According to HSE06 on r²SCAN geometries, an O vacancy (charge +1; the missing O was bonded to 3 In and 1 Zn; nearest metals Zn at 1.8 Å, In at 2.2 Å, In at 2.4 Å, In at 2.5 Å and Zn at 3.0 Å) in amorphous InGaZnO4 (remark: not checked against measurements; a learned potential made the glass; this form is never the stable one in HSE06) has a root-mean-square width of the entire electron spin resonance spectrum arising from indium, gallium and hydrogen hyperfine interactions of 79.0 mT, an rms EPR linewidth ΔB_rms (whole pattern, In, Ga and H hyperfine structure, top-contributing nucleus left out) of 14.7 mT and a spin delocalization (participation ratio, fraction of the ~170-atom cell) of 0.059.